Calculated properties

Crystal  Symmetry  Case  Method  Maximum n-type power factor (direction-averaged, from a model fitted to full matrix elements) [μW/(cm K²)]
Nb3SBr4Cl3  P3m1  carriers: electrons  a model fitted to full electron-phonon transport (PBEsol, on bands fitted to HSE06's, with spin-orbit coupling)  3.3
MgBeSe2  I-42d  -  a model fitted to full electron-phonon transport (PBEsol, on bands fitted to HSE06's)  5.2